Simulation summary

Calculations on SnPtI6 in R3, No. 146 (gap: HSE06, wavelength: 589, thickness: 500) with r2SCAN+rVV10 yield a theoretical Kane parameter Ep for the transition across the lowest direct bandgap of 0.27 eV.